First-principles data

We ran PBEsol (partly with r2SCAN force constants) + T-matrix and Boltzmann transport on the oxygen interstitial (O$_{\mathrm{i}}$) in wurtzite gallium mononitride in P6$_3$mc, #186 (charge state -2, free-carrier scattering neglected, directionally averaged) (remark: the same calculation in r2SCAN missed its lab check on dopants that give free carriers; the defect's scattering is probably a little low) and found that its threshold defect concentration (lowering the lattice thermal conductivity at 300 K by 10%) is 5e+18 cm⁻³ and its threshold defect concentration (lowering the lattice thermal conductivity at 300 K by 50%) is 6.3e+19 cm⁻³.

We ran optB88-vdW//r2SCAN+rVV10 on H2 adsorbed on a full inhibitor layer of (diethylamino)trimethylsilane (bound by SiMe3(NEt2) + H* → SiC3H9* + C4H11N; 0.7 per nm²) on methylated amorphous SiO2 (a model of SiOCH), with 2.8 Si-CH3 and 1.4 OH per nm² (1.45 nm² cell) (remark: r2SCAN+rVV10 missed its lab check on layers' densities and losses; one patch of a glass that a learned potential made; the slab may have a lower form) and found that its molecular adsorption energy (negative if bound) is -0.11 eV.

We ran RPBE//rev-vdW-DF2 on surface decomposition of SiBrCl$_3$* to SiBrCl$_2$* + Cl* on the Si termination of TiSi$_2$(111) in the C54 phase (remark: the reactant is unbound in this method, so this means little) and found that its activation barrier from the adsorbed reactant is 0.88 eV.

When a Zn atom (bonded to 4 O; 2.89 Å from the defect) at an O vacancy (charge +2; the missing O was bonded to 2 In and 1 Zn; nearest metals In at 2.6 Å, In at 2.6 Å, Zn at 2.9 Å, Ga at 3.1 Å and In at 3.5 Å) in amorphous indium gallium zinc oxide with an atomic ratio of In:Ga:Zn = 3:1:1 is calculated with HSE06 on r2SCAN geometries (remark: such values missed their lab check; a learned potential made the glass; includes a lasting rearrangement of the glass), the quadrupole coupling C_Q of ⁶⁷Zn is -20.7 MHz.